1. Nb3Al5 (Pmmm), Ga_Al (site 1 of 4), sublattice concentration 1/20: PBEsol length of lattice vector a 3.825 Å, lattice constant b 4.041 Å, c-axis length 8.290 Å, doped-site bond distance d_avg, averaged over the 12 nearest neighbours 2.859 Å, per-atom volume change ΔV/V0 -0.141 %
2. HfWN2 (P-6m2), Cl_N, sublattice concentration 1/18: r2SCAN substitutional energy 5.59 eV